## NaMgAs(001) with a Cu(111) overlayer
r2SCAN+rVV10 results
remark: this method failed a lab check: work of separation
work of separation: 0.717 J/m²

## Na$_{2}$Se(111) with an ε-GaSe(0001) overlayer
r2SCAN+rVV10 results
work of separation: 0.216 J/m²
shortest distance across: 3.09 Å
interface dipole: 0.159 eV